Simulation summary

| Crystal | Space group | System | Theory | Remark | Calculated ε(lowest unoccupied) − ε(highest occupied) [eV] |
|---|---|---|---|---|---|
| sodalite-type C4A3 | - | Mo replacing Ca, on 1 of 8 sublattice sites | r2SCAN meta-GGA | doubtful | 0.321 |
| Li2MgSi | F-43m, no. 216 | neutral Li monovacancy (next to 4 Li and 4 Mg), supercell of 64 atoms | DFT-LDA | - | 0.000 |